First-principles data

crystal & symmetry & system & method & remark & result & measured \\
\hline
monoclinic ZrO2 & P21/c & pair made of oxygen-site nitrogen and oxygen-site carbon, most stable configuration of each charge state & DD-r2SCAN & its two charges lie on unlike sites or axes; not checked against measurements & (2+/1+) defect level above the top of the valence band 3.65 eV; pressure coefficient of the (+2/+1) transition level relative to the valence band maximum 6 meV/GPa; shift per unit pressure of the (+2/+1) trap depth measured from the conduction band edge, E_C − E_T -4 meV/GPa & - \\
Sn at the (11-21)[1-100] symmetric tilt grain boundary of hcp Ru & - & preferred segregation site, areal solute density 1/0.84 nm⁻² & r²SCAN & - & nearest Ru neighbour distance from the Sn solute 2.60 Å; Sn solute charge from Bader analysis 0.61 e; Voronoi polyhedral volume of the Sn solute atom 14.8 Å³ & - \\
a-HfO2 with an OH site density of 6.7 sites/nm² & - & ethanethiol adsorbed, lateral cell area: 1.19 nm² & transition-state theory on optB88-vdW//r2SCAN+rVV10 & not checked against measurements; one patch of a glass that a learned potential made & Arrhenius E_a for molecular desorption at 250 °C 0.87 eV; log10 of the molecular desorption rate constant in s⁻¹ at 150 °C 6.5; log10 of the molecular desorption rate constant in s⁻¹ at 250 °C 8.5; log10 of the molecular desorption rate constant in s⁻¹ at 350 °C 9.8; log10 of the molecular desorption rate constant in s⁻¹ at 450 °C 10.8 & - \\
cubic Fe4LaP12 & Im-3 & r2SCAN-optimized geometry & GGA-PBEsol & - & ρ₀λ product (constant mean free path approximation) 36.3 ×10⁻¹⁶ Ω m² & - \\
breaking of the Si-Si bond by HF in aqueous solution (SiGe modeled as the cluster SiH(GeH3)2-SiH3) & - & adduct-free direct pathway, 1 M etchant, 3 added explicit waters & LC-ωPBE-D3(BJ)/SMD//B3LYP-D4 & this method missed its lab check; the change with temperature is unreliable & lg(k/s⁻¹) per bond from Eyring theory at 80 °C and c(etchant) = 1 mol/L -8.0 & - \\
dissociative ionization of gaseous NbO(OH) by electron impact to give NbO + OH⁺ + 2 e⁻ & - & - & CCSD(T)//ωB97X-D3(BJ) & not checked against measurements; some of this molecule's thresholds have a large triples correction & minimum energy thermochemically required for the reaction at 0 K 17.59 eV & - \\
CsCl-type RuSi & - & r2SCAN-optimized geometry & PBEsol + Boltzmann transport with a constant mean free path & the same calculation in r2SCAN missed its lab check; the mean Hall coefficient's sign depends on the scattering that is assumed & ordinary Hall effect (OHE) coefficient at 295 K (weak field, negative for electrons) -1.74 ×10⁻¹⁰ m³/C & - \\
gaseous SiHBrI & - & name: bromoiodosilyl radical & B2GP-PLYP-D3(BJ)//ωB97X-D3(BJ) & - & adiabatic ionization energy (AIE) 7.45 eV & - \\
non-crystalline In-Zn oxide of metal composition In:Zn = 1:3 & - & In atom (with a share of the trapped electrons; neighbours O at 2.10, 2.17, 2.19 and 2.23 Å; nearest metal In at 2.88 Å; 3.65 Å from the defect) at interstitial H (charge -1; as a hydroxyl; nearest metals Zn at 2.3 Å, Zn at 2.3 Å, Zn at 2.4 Å, Zn at 2.5 Å and Zn at 2.7 Å) & r²SCAN & a learned potential made the glass; it may ionize in a larger cell; metals trap two of the electrons, and in HSE06 such forms are almost never as stable as charge +1; includes a lasting rearrangement of the glass & Δn_s in the atomic sphere relative to the same atom without the defect 0.10 & - \\
clean Mo(110) & - & one impact of a neutral 25 eV F atom, incidence along the surface normal, impact parameter 0.87 Å with respect to first-layer Mo and 0.84 Å with respect to Mo at 2.1 Å depth, surface temperature 0 K, depth counted downward from the top host atom & r2SCAN molecular dynamics & one trajectory, not a mean & net potential-energy increase ΔE_p after 0.5 fs -2.47 eV; net potential-energy increase ΔE_p after 4.3 fs -3.84 eV; net potential-energy increase ΔE_p after 7.9 fs -4.38 eV; net potential-energy increase ΔE_p after 11.8 fs 6.16 eV; net potential-energy increase ΔE_p after 13.2 fs 10.80 eV; net potential-energy increase ΔE_p after 17 fs 1.07 eV & - \\
diamond cubic Si & Fd-3m & Ag on Si's site, in its lowest form at each charge & DD-r2SCAN & the spin is unsure & (1+/0) defect level above the top of the valence band 0.27 eV; pressure coefficient of the (+1/0) transition level relative to the valence band maximum 0 meV/GPa; shift per unit pressure of the (+1/0) trap depth measured from the conduction band edge, E_C − E_T -17 meV/GPa & Si (Fd-3m): defect level above the valence band = 0.34 eV (for Ag, donor, substitutional) \\
the first transition state in the aqueous cleavage of the Ge-O bond of Ge(OH)3-OGeH3 (a cluster model of GeO2) by acid hydrolysis with H3O⁺ & - & 3 further explicit waters, etchant at 1 mol/L, associative path; at this point: Ge-O forms and H transfer & B3LYP-D4/C-PCM & - & distance between the central Ge and the leaving O 1.854 Å; imaginary frequency (absolute value) 431 cm^-1; length of the forming Ge–O bond 2.247 Å; attack angle relative to the bond to the leaving group 177 degrees & - \\
hexagonal Rh6MgP4 & P-6m2 & r2SCAN-optimized geometry & HSE & - & ballistic-limit conductance per cross-sectional area, current crossing the (0001) plane 0.274 ×10¹⁵ S/m²; ballistic-limit conductance per cross-sectional area, current crossing the (10-10) plane 0.270 ×10¹⁵ S/m²; ballistic-limit conductance per cross-sectional area, current crossing the (11-20) plane 0.274 ×10¹⁵ S/m²; ballistic-limit conductance per cross-sectional area, current crossing the (10-11) plane 0.284 ×10¹⁵ S/m² & - \\
gas-phase reaction CH3C(O)OH + cyclo[OSiH2OSiH2OSiH2OSiH2] → CH3C(O)OSiH2OSiH2OSiH2OSiH2OH & - & second reactant: a molecular model of a siloxane ring of four Si; surface modeled: silica & transition-state theory with Eckart tunneling on PBE0-D3(BJ)//ωB97X-D3(BJ) & not checked against measurements & log10 k at 100 °C (high-pressure limit, k in cm³ molecule⁻¹ s⁻¹) -21.8; log10 k at 200 °C (high-pressure limit, k in cm³ molecule⁻¹ s⁻¹) -20.5; log10 k at 300 °C (high-pressure limit, k in cm³ molecule⁻¹ s⁻¹) -19.6; log10 k at 400 °C (high-pressure limit, k in cm³ molecule⁻¹ s⁻¹) -19.0 & - \\
P in place of one Mo atom 2.3 Å below the Mo/Si-terminated tetragonal MoSi2(110) surface & - & P relaxes off the site & BEEF-vdW on rescaled rev-vdW-DF2 geometries & the same calculation in rev-vdW-DF2 missed its lab check on pure metals; metastable, as a structure with a displaced host atom lies lower & substitution energy of P for Mo (P referenced to gas-phase PH3 minus 3/2 H2, Mo to solid Mo) 3.57 eV; solute segregation energy (zero at the corresponding site 4.6 Å deep, negative where this site is more stable) -1.00 eV & - \\
neutral Li atom interacting with a neutral Xe atom in vacuum & - & lowest state identified, spin-unrestricted SCF & scalar-relativistic PBE0 & unlike r2SCAN's & N_α − N_β at R = 0.1 Å 1 & - \\